tetragonal Lu<sub>4</sub>ScTl<sub>5</sub> (No. 123) / TPSS / average DOS within approximately ±0.2 eV of the Fermi level: 0.859 states/eV per atom
trigonal Ga<sub>2</sub>AlN<sub>2</sub>P (No. 156) / TM (remark: doubtful: the cell isn't fully relaxed) / average DOS within approximately ±0.2 eV of the Fermi level: 0.100 states/eV per atom
WMo2ReS8, sheet, +2% uniaxial strain along a shortest lattice vector, other dimensions held / r²SCAN / average DOS within approximately ±0.2 eV of the Fermi level: 0.216 states/eV per atom / E(ε) − E(0): 4.237 meV per atom / uniaxial membrane stress (negative in compression): 2.461 N/m
orthorhombic MoWCo<sub>4</sub>Ni<sub>2</sub> (No. 65), +2.4% equibiaxial strain in (010) / GGA-PBEsol / average DOS within approximately ±0.2 eV of the Fermi level: 1.219 states/eV per atom / E(ε) − E(0): 13.50 meV per atom / mean in-plane stress (negative in compression): 7.349 GPa
Fe4MnAl2 (R-3m), at 2 GPa / PBEsol+SOC / average DOS within approximately ±0.2 eV of the Fermi level: 1.021 states/eV per atom / largest local spin magnetic moment μ<sub>spin</sub>: 2.165 Bohr magnetons / largest magnitude of the atomic orbital moment μ<sub>L</sub>: 0.053 Bohr magnetons
hexagonal Ta<sub>2</sub>MoS<sub>4</sub>Se<sub>2</sub> (No. 187), ε<sub>biax</sub> = +3% in the (0001) plane, all other strains zero / HSE / average DOS within approximately ±0.2 eV of the Fermi level: 0.416 states/eV per atom
orthorhombic Co<sub>3</sub>Ni<sub>7</sub> (No. 38), +2% strain along [100], no Poisson relaxation / r²SCAN / average DOS within approximately ±0.2 eV of the Fermi level: 0.933 states/eV per atom / near-E<sub>F</sub> spin polarization: -68.44 % / largest local spin magnetic moment μ<sub>spin</sub>: 1.969 Bohr magnetons
hexagonal Mn<sub>5</sub>Co (No. 189), strained +4.5% in shear between [0001] and [11-20] / r²SCAN / average DOS within approximately ±0.2 eV of the Fermi level: 1.245 states/eV per atom / E(ε) − E(0): 9.453 meV per atom / shear stress: 6.291 GPa
Mo4Co3Ir (Pmm2) / SCAN+rVV10 / average DOS within approximately ±0.2 eV of the Fermi level: 0.880 states/eV per atom
monoclinic Ni<sub>2</sub>ZrTi (No. 12) / LDA / average DOS within approximately ±0.2 eV of the Fermi level: 0.670 states/eV per atom
Pd2PtNi5 (Cmmm) / r²SCAN / average DOS within approximately ±0.2 eV of the Fermi level: 1.254 states/eV per atom / near-E<sub>F</sub> spin polarization: -76.57 % / largest local spin magnetic moment μ<sub>spin</sub>: 0.893 Bohr magnetons
Zr3Fe2Cu (P4/mmm) / TM / average DOS within approximately ±0.2 eV of the Fermi level: 0.634 states/eV per atom
cubic MgHfCo<sub>2</sub> (No. 225) / HSEsol / average DOS within approximately ±0.2 eV of the Fermi level: 0.067 states/eV per atom
tetragonal CaP<sub>2</sub>S<sub>4</sub> (No. 87), keeping the CaB<sub>2</sub>S<sub>4</sub> lattice / HSE / average DOS within approximately ±0.2 eV of the Fermi level: 0.246 states/eV per atom
rhombohedral Fe<sub>2</sub>Co<sub>2</sub>Si (No. 166) / GGA-PBEsol / average DOS within approximately ±0.2 eV of the Fermi level: 0.699 states/eV per atom / near-E<sub>F</sub> spin polarization: -27.22 % / largest local spin magnetic moment μ<sub>spin</sub>: 2.278 Bohr magnetons / E<sub>MCA</sub> (positive: easy axis, negative: easy plane): 0.059 meV per atom / E<sub>MCA</sub>/V (easy axis positive): 0.885 MJ/m³ / element-resolved orbital moment for the most magnetic element: 0.047 Bohr magnetons
tetragonal CrAu<sub>4</sub>Mg<sub>3</sub> (No. 139) / BEEF-vdW (remark: not the ground state) / average DOS within approximately ±0.2 eV of the Fermi level: 0.401 states/eV per atom / near-E<sub>F</sub> spin polarization: 12.30 % / largest local spin magnetic moment μ<sub>spin</sub>: 3.778 Bohr magnetons